formula & space group & case & functional & unit-cell parameter a [Å] & c [Å] & density ρ [g cm⁻³] & mean nearest-neighbor separation [Å] \\
\hline
HgZnS2 & P3m1 & P3m1-ordered, unlike-pair fraction 25% & PBEsol & 3.953 & 13.14 & 6.162 & 2.394 \\